Simulation summary

crystal  space group  theory  result
YP5  P21/m  r²SCAN  electronic permittivity 11.4; ionic permittivity 2.01; refractive index 3.37; birefringence 0.200; reflectance below the gap 0.294; electronic polarisability 22.7 Å³ per formula unit
Cu₃La₈O₁₆  P1  HSE  electronic permittivity 6.45; refractive index 2.54; birefringence 0.737; reflectance below the gap 0.189; electronic polarisability 56.6 Å³ per formula unit
calcium antimonide  P3̄m1  r2SCAN and r2SCAN+rVV10  electronic permittivity 7.85; ionic permittivity 6.72; refractive index 2.80; birefringence 0.109; reflectance below the gap 0.225; electronic polarisability 27.7 Å³ per formula unit
CaNi3(P2O7)2  P21/c  HSE  electronic permittivity 2.95; refractive index 1.72; birefringence 0.024; reflectance below the gap 0.070; electronic polarisability 22.7 Å³ per formula unit